Computed values

Formula & Case & Functional & Remark & Stable charge across the gap of amorphous InGaZnO4 [e] \\
\hline
vacant O site near the boundary between non-crystalline SiO2 and non-crystalline InGaZnO4 & distance from interface 1 into the amorphous SiO2: 5.6 Å & HSE & one site in one model; shallow levels aren't counted & 2 \\
V_O–H complex near the a-Al2O3/a-InGaZnO4 interface & distance from interface 2 into the amorphous Al2O3: 1.4 Å & r²SCAN & one site in one model; shallow levels aren't counted; the passivant doesn't stay bonded at the defect; includes a wider rearrangement of the stack; its depth differs with its charge & 3 \\